Simulation summary

hexagonal close-packed Lu; DFT-PBE; lattice constant a 3.510 Å; lattice constant c 5.465 Å; density 9.963 g/cm³; mean distance to the nearest neighbour 3.402 Å; shortest distance between two atoms 3.402 Å; vs measured: a = 3.503, c = 5.551 Å (hcp), density = 9.841 g/cm³ (hexagonal)
Hf3Zr2C5 (space group R-3m), N substituting for C (next to 6 Zr), 20% N; DFT-PBEsol; lattice constant a 3.264 Å; lattice constant c 39.86 Å; mean distance from the doped site to its 6 nearest neighbours 2.325 Å; change in volume per atom -1.321 %
ordered In₀.₇₅Ga₀.₂₅S (space group P3m1); PBE+D3(BJ); lattice constant a 3.802 Å; lattice constant c 16.13 Å
GaAlAs2 (space group P1); DFT-r2SCAN; lattice constant a 4.012 Å; lattice constant b 6.944 Å; lattice constant c 6.948 Å